A (110)-oriented surface of Ru<sub>2</sub>AuAl<sub>3</sub> (P4/mmm) (4.3 Å film) was studied in DFT-LDA, where its mean density of states in a window of roughly ±0.2 eV centred on E<sub>F</sub> equals 0.884 states/eV per atom. Within DFT (PBEsol), a (110)-oriented surface of Pd<sub>4</sub>Au<sub>5</sub> (I4/mmm) (12.0 Å film) is found to have a mean density of states in a window of roughly ±0.2 eV centred on E<sub>F</sub> of 0.752 states/eV per atom. A (10-10)-oriented surface of MoPt<sub>5</sub> (P-62m) (12.4 Å film) was studied in HSE06 hybrid DFT, where its mean density of states in a window of roughly ±0.2 eV centred on E<sub>F</sub> equals 0.763 states/eV per atom. Within r2SCAN meta-GGA, a (110) film of Hf2Au3Cu (about 7 Å thick, with Hg for the outermost Au) is found to have a mean density of states in a window of roughly ±0.2 eV centred on E<sub>F</sub> of 0.435 states/eV per atom. A (100)-oriented surface of NiTe (I4/m) (9.0 Å film) was studied in DFT (PBEsol), where its mean density of states in a window of roughly ±0.2 eV centred on E<sub>F</sub> equals 0.589 states/eV per atom. Within DFT (PBEsol), a (110) film of NiAlP (about 12 Å thick (on the ordered crystal's own axes), with Tl for the outermost Al) is found to have a mean density of states in a window of roughly ±0.2 eV centred on E<sub>F</sub> of 0.409 states/eV per atom. Within r2SCAN+SOC, a (111)-oriented surface of L12 TaRh<sub>3</sub> (8.9 Å film) is found to have a mean density of states in a window of roughly ±0.2 eV centred on E<sub>F</sub> of 0.968 states/eV per atom. Within r2SCAN meta-GGA, Ti<sub>2</sub>NbCN<sub>2</sub> (I4/mmm) is found to have a mean density of states in a window of roughly ±0.2 eV centred on E<sub>F</sub> of 0.343 states/eV per atom. A (10-10)-oriented surface of HfAuAl (P-62m) (17.5 Å film) was studied in DFT (PBEsol), where its mean density of states in a window of roughly ±0.2 eV centred on E<sub>F</sub> equals 0.551 states/eV per atom. V<sub>2</sub>SnO<sub>6</sub> (P-31m) was studied in DFT-LDA, where its mean density of states in a window of roughly ±0.2 eV centred on E<sub>F</sub> equals 0.561 states/eV per atom, its spin polarisation of the electronic states near the Fermi level equals 60.89 % and its largest single-site spin moment (m<sub>max</sub>) equals 0.695 μB. Within DFT (PBEsol), Pd<sub>2</sub>Ge (I4/mmm) is found to have a mean density of states in a window of roughly ±0.2 eV centred on E<sub>F</sub> of 0.309 states/eV per atom and a Fermi velocity averaged over the Fermi surface of 8.847 10⁵ m/s. A (100)-oriented surface of CaZn<sub>2</sub>Sn<sub>2</sub> (I4/mmm) (9.0 Å film) was studied in r2SCAN meta-GGA, where its mean density of states in a window of roughly ±0.2 eV centred on E<sub>F</sub> equals 0.368 states/eV per atom.